{"compound": "orthorhombic Lu3NbO7", "space_group": "Pnma, #62", "method": "mBEEF", "remark": "doubtful: it includes the strain energy of another functional's geometry", "energy of formation [eV per atom]": -3.56}
{"compound": "monoclinic Hf2Ti4AgSb", "space_group": "Pm, #6", "method": "GGA-PBEsol", "energy of formation [eV per atom]": -0.20}
{"compound": "CdZnSSe", "space_group": "P2/m", "method": "HSE", "remark": "doubtful: it includes the strain energy of another functional's geometry", "energy of formation [eV per atom]": -0.56}
{"compound": "trigonal CsCuGeF6", "space_group": "P312, #149", "method": "HSE", "energy of formation [eV per atom]": -2.42}
{"compound": "orthorhombic MgSc3S", "space_group": "Cmcm, #63", "method": "SevenNet-l3i5 (machine-learned potential)", "energy of formation [eV per atom]": -0.74}
{"compound": "cubic LaPb", "space_group": "Pm-3m, #221", "method": "r²SCAN", "energy of formation [eV per atom]": -0.67}
{"compound": "Li2CuPS4", "space_group": "Pc", "method": "r²SCAN", "energy of formation [eV per atom]": -0.87}
{"compound": "NbWTe4", "system": "freestanding sheet", "method": "GGA-PBEsol", "energy of formation [eV per atom]": -0.24}
{"compound": "Ag3ScGa2Se6", "space_group": "I-4", "method": "r²SCAN+D3(BJ)", "remark": "doubtful: it includes the strain energy of another functional's geometry", "energy of formation [eV per atom]": -0.71}
{"compound": "tetragonal Pd4CoNiIn6", "space_group": "I4/mmm, #139", "method": "r²SCAN", "energy of formation [eV per atom]": -0.37}
{"compound": "cubic MgPd2Zn", "space_group": "Pm-3m, #221", "method": "r²SCAN+SOC", "energy of formation [eV per atom]": -0.66}
{"compound": "Ti3Ir", "space_group": "P4/mmm", "method": "GAM", "energy of formation [eV per atom]": -0.41}
{"compound": "hexagonal KPbGeO3F", "space_group": "P-6m2, #187", "method": "SevenNet-l3i5 (machine-learned potential)", "energy of formation [eV per atom]": -1.61}
{"compound": "Y4Co3Pt", "space_group": "P4/mmm", "method": "OFR2", "remark": "doubtful: it includes the strain energy of another functional's geometry", "energy of formation [eV per atom]": -0.40}
{"compound": "rhombohedral ScCuAl4Ge2", "space_group": "R-3m, #166", "method": "HSE", "remark": "doubtful: it includes the strain energy of another functional's geometry", "energy of formation [eV per atom]": -0.33}
{"compound": "tetragonal CoGa2", "space_group": "P4/mmm, #123", "method": "LDA", "energy of formation [eV per atom]": -0.36}
{"compound": "tetragonal Rh5Cu4", "space_group": "I4/mmm, #139", "method": "MACE-MPA-0 (machine-learned potential)", "energy of formation [eV per atom]": 0.08}
{"compound": "K3Rb3H4Cl2", "space_group": "C2", "method": "vdW-DF2", "energy of formation [eV per atom]": -0.96}
{"compound": "hexagonal MoPt3", "space_group": "P63/mmc, #194", "method": "r²SCAN", "energy of formation [eV per atom]": -0.25}
{"compound": "monoclinic C8H7NSe2", "space_group": "P21, #4", "method": "rVV10", "energy of formation [eV per atom]": 0.02}
{"compound": "cubic Mg4Ti4FeRu3Ni4", "space_group": "P-43m, #215", "method": "r²SCAN", "energy of formation [eV per atom]": -0.29}
{"compound": "trigonal carbon diselenide (CSe2)", "space_group": "P-3m1, #164", "method": "RPA@r²SCAN", "energy of formation [eV per atom]": 1.46}
{"compound": "cubic K2HfRuO6", "space_group": "Fm-3m, #225", "method": "r²SCAN", "energy of formation [eV per atom]": -2.20}
{"compound": "tetragonal PbMoF6", "space_group": "I4/m, #87", "method": "LAK", "remark": "doubtful: it includes the strain energy of another functional's geometry", "energy of formation [eV per atom]": -2.83}
{"compound": "orthorhombic SrAg2Sn2", "space_group": "Pmmn, #59", "method": "PET-OMat-S (machine-learned potential)", "energy of formation [eV per atom]": -0.37}
{"compound": "tetragonal RuCo3Al4", "space_group": "P4/mmm, #123", "method": "optPBE-vdW", "energy of formation [eV per atom]": -0.63}
{"compound": "orthorhombic Ni3Cu3Ga2", "space_group": "Pmmm, #47", "method": "r²SCAN+rVV10", "energy of formation [eV per atom]": -0.23}
{"compound": "monoclinic Sc4Co2Sn5", "space_group": "C2/m, #12", "method": "GGA-PBEsol", "energy of formation [eV per atom]": -0.55}
{"compound": "orthorhombic Co13Fe3", "space_group": "Amm2, #38", "method": "r²SCAN", "remark": "doubtful: it includes the strain energy of another functional's geometry", "energy of formation [eV per atom]": -0.02}
{"compound": "cubic Bi2Ge2O7", "space_group": "Fd-3m, #227", "method": "HSE", "energy of formation [eV per atom]": -1.43}
{"compound": "RuNi2Si2", "space_group": "I4/mmm", "method": "GGA-PBEsol", "energy of formation [eV per atom]": -0.31}
{"compound": "MgNbO3", "space_group": "Cmcm", "method": "HSE", "remark": "doubtful: it includes the strain energy of another functional's geometry", "energy of formation [eV per atom]": -2.65}